{"formula": "Gd2Si2O7(010) slab", "sg": "P21/c", "case": "5.5 Å film", "xc": "PBEsol", "average nearest-neighbor distance [Å]": 1.737, "film thickness t from the outermost nuclear positions [Å]": 4.207, "smallest interatomic separation [Å]": 1.621}
{"formula": "MoW2ZrN2", "sg": "P4mm", "xc": "HSE12+SOC", "theoretical band gap Eg [eV]": 0.0}
{"formula": "Hf2ZrPt3Al3", "sg": "Amm2", "xc": "HSE06", "theoretical band gap Eg [eV]": 0.0}
{"formula": "La4As2SbBi", "sg": "P2/m", "case": "neutral H interstitial, 32-atom cell", "xc": "PBEsol", "remark": "doubtful: the average over energy may be far from the value at the Fermi level itself, and can even change the other way", "density of states within about 0.4 eV of the Fermi energy [states/eV per atom]": 0.362}
{"formula": "Ho2Fe6BC3", "sg": "P-6m2", "xc": "mBEEF", "remark": "doubtful: it includes the strain energy of another functional's geometry", "ΔH_mix relative to HoFe3B2 (P6/mmm) and HoFe3C2 (P6/mmm) [meV atom⁻¹]": 47.73}
{"formula": "MgSrBaS2Br2", "sg": "Cmcm", "xc": "AM05", "remark": "doubtful: it includes the strain energy of another functional's geometry", "ΔH_mix relative to Ba2MgS2Br2 (I4/mmm) and Sr2MgS2Br2 (I4/mmm) [meV atom⁻¹]": 3.848}
{"formula": "Fe2Pd", "sg": "Fd-3m", "case": "neutral Fe-on-Pd antisite, 24-atom cell", "xc": "r2SCAN", "average displacement of first-nearest-neighbor atoms away from the defect site [Å]": -0.017, "largest host-atom relaxation distance [Å]": 0.020}
{"formula": "Ni8Pt2FeMn5", "sg": "P-1", "xc": "r2SCAN", "total magnetic moment per atom [μB per atom]": 1.8}
{"formula": "MnCrV3(001) slab", "sg": "Cmcm", "case": "4.0 Å film", "xc": "r2SCAN", "average nearest-neighbor distance [Å]": 2.265, "film thickness t from the outermost nuclear positions [Å]": 1.873, "smallest interatomic separation [Å]": 2.223}
{"formula": "RuTa2Si2", "sg": "C2/m", "case": "Cu_Ru center, 1 in 6", "xc": "r2SCAN+D3(BJ)-ATM", "substitution energy [eV]": 2.4}
{"formula": "Ni5Ge3", "sg": "P63/mcm", "case": "neutral V_Ni center (8-fold site), 32-atom cell, Ni-rich", "xc": "PBEsol", "ΔEf [eV]": 0.4}
{"formula": "Mo2SeTe3", "sg": "Pm", "case": "sheet, 1 layer", "xc": "r2SCAN+rVV10+SOC", "density of states within about 0.2 eV of the Fermi energy [states/eV per atom]": 0.213}
{"formula": "Al5Ga5CdO16", "sg": "Cm", "case": "Ge_Ga center (site 3 of 4), 1 in 5", "xc": "BEEF-vdW", "remark": "doubtful: it includes the strain energy of another functional's geometry", "substitution energy [eV]": 2.2}
{"formula": "Ti5N", "sg": "C2/c", "xc": "MACE-MPA-0 (machine-learned potential)", "Debye temperature (elastic) [K]": 365.4}
{"formula": "Zn4TiZr5", "sg": "P4/mmm", "xc": "HSE06", "remark": "doubtful: it includes the strain energy of another functional's geometry", "E_f [eV per atom]": -0.2}
{"formula": "orthorhombic inverse perovskite Sr3SiO", "case": "As_Si center, 1 in 8", "xc": "CAM-B3LYP", "remark": "doubtful", "net spin magnetization integrated over the cell [μ_B]": 1}